Computed values

optB88-vdW gives Sn$_{Si}$ in CaIrO3-type magnesium metasilicate (sublattice concentration 1/12) (remark: doubtful: it includes the strain energy of another functional's geometry) a substitution energy of 4.04 eV.